Calculated properties

At the r2SCAN level, La3AgGeS7 [P63] shows a Kurtz–Perry effective second-harmonic generation coefficient d$_{KP}$ of 5.20 pm/V, a maximum SHG coefficient d for parallel pump and harmonic polarizations of 5.87 pm/V and a Miller's ratio of 0.028 pm/V.
At the HSE06 level, FeSi-type OsSi [P2$_{1}$3, #198] shows an optical permittivity ε$_{opt}$ of 17.1, a real part of the refractive index of 4.13, an optical anisotropy Δn of 0.000, a sub-bandgap reflectance of 0.372 and an electronic polarizability of 5.42 Å³ per formula unit.
At the PBEsol on HSE06 bands level, negative charge carriers (e⁻) in c-BN (remark: The power factor isn't converged with the carriers' mesh of wavevectors) shows a drift mobility at 300 K of 1500 cm²/(V s), a weighted mobility μ$_{w}$ at 300 K of 1200 cm²/(V s), a diffusivity at 300 K of 39 cm²/s, a momentum relaxation time at 300 K of 310 fs, a percentage of resistivity due to acoustic-phonon scattering, rounded to the nearest 5 percent of 70 and a conductivity mass (300 K) of 0.37 m0.
At the r2SCAN level, tetragonal HgMgSi$_{2}$As$_{4}$ [I$\bar{4}$, #82] shows an average on-site force constant of Mg of 95 N/m, an average on-site force constant of Hg of 73 N/m, an average on-site force constant of Si of 202 N/m and an average on-site force constant of As of 165 N/m.
According to r2SCAN, orthorhombic Ca$_{3}$P$_{4}$ [Fdd2, #43] has a Ca phonon band center of 175 cm⁻¹ and a P phonon band center of 243 cm⁻¹.
At the HSE06 + SOC level, positive charge carriers (holes) in orthorhombic ZrScCuSe$_{4}$ [Imma, #74] shows a 900 K Seebeck coefficient when doped to 1e+18 carriers per cubic centimeter of 10 uV/K, a 900 K Seebeck coefficient when doped to 1e+19 carriers per cubic centimeter of 214 uV/K, a 900 K Seebeck coefficient when doped to 1e+20 carriers per cubic centimeter of 215 uV/K and a 900 K Seebeck coefficient when doped to 1e+21 carriers per cubic centimeter of 91 uV/K.
According to r²SCAN+rVV10 and r²SCAN, Ag2P2O5F2 [C2/c] has a Frohlich constant for electrons of 2.61, an electron-polaron binding energy E$_{b}$ of 112 meV, an e⁻ polaron eff. mass of 0.83 m0, a Frohlich coupling strength for holes of 8.78 and an average LO phonon energy of 41 meV.
According to HSE06 + SOC, positive charge carriers (holes) in rhombohedral Ge$_{2}$TeSe [R3m, #160] has a peak τ-scaled power factor σS²/τ at 600 K under the constraint abs(S) ≥ 100 μV K⁻¹ of 12 ×10¹⁰ W/(m K² s) and a peak τ-scaled power factor σS²/τ at 900 K under the constraint abs(S) ≥ 100 μV K⁻¹ of 24 ×10¹⁰ W/(m K² s).
According to r2SCAN, rhombohedral Ba$_{7}$PtB$_{6}$O$_{18}$ [R$\bar{3}$, #148] has an average on-site force constant of Ba of 107 N/m, an average on-site force constant of Pt of 611 N/m, an average on-site force constant of B of 589 N/m and an average on-site force constant of O of 291 N/m.
According to r²SCAN+U and HSE06, Bi2CuMnO6 [C2] (remark: signs depend on the cell's orientation) has a piezo coefficient d34 of -19.8 pC/N and a piezo coefficient d36 of -2.3 pC/N.
According to r²SCAN+rVV10, orthorhombic InSrAs [Pnma, #62] (remark: without LO-TO splitting) has a highest optical phonon frequency at Γ of 211 cm⁻¹.
At the r2SCAN level, monoclinic Gd$_{2}$Si$_{2}$O$_{7}$ [P2$_{1}$/c, #14] shows a magnetization M of 0.00 μB/atom.